Calculated properties

DFT-LDA predicts that trigonal Sn₇SiC₄ (P3m1) (remark: doubtful: it includes the strain energy of another functional's geometry) has a ΔHf of 0.68 eV atom⁻¹.
BLYP predicts that tetragonal BaLiPt (P4/nmm) has a ΔHf of -0.85 eV atom⁻¹.
MACE-MPA-0 (machine-learned potential) gives tetragonal SrCuMnGe₂ (I4̄m2) a lowest Γ-point phonon frequency excluding acoustic modes (imaginary reported as negative) of 79.54 1/cm.
r²SCAN predicts that tetragonal LaIr₂Ga₂ (P4/nmm) has an electronic density of states near the Fermi level (within about 0.2 eV) of 0.433 states/eV per atom, an arithmetic mean of the Voigt and Reuss shear moduli of 42.64 GPa, a modulus of elasticity (Hill average) of 116.5 GPa, a second-order elastic constant C11 of 211.7 GPa, a second-order elastic constant C12 of 97.14 GPa and a second-order elastic constant C13 of 120.1 GPa.